1. cubic MgZrCu$_{4}$ in F-43m: LDA electronic DOS in a window of about ±0.2 eV centered on the Fermi energy 0.451 states/eV per atom